DFT results

formula, space group, system, method, remark, "change in relaxed cleavage energy per cobalt atom (energy of segregation from the crystal to the cleaved surface, negative means embrittlement) [eV]", relative shift of the relaxed separation work from the pure-crystal value [%]
Rh, Fm-3m, "cleavage through a sheet of Co on Rh sites in the (111) plane, 4.0 Co per nm² or 1 per 4 primitive cells of the plane, neutral cell, cut between atomic planes 2.19 Å apart", r²SCAN+rVV10 on r²SCAN geometries, the same calculation in r2SCAN missed its lab check; r2SCAN probably overstates the clean faces' magnetism, -0.11, -1.4